## ZrSnSe2Te2, two-dimensional crystal
GGA-PBEsol results
vacuum work function: 5.41 eV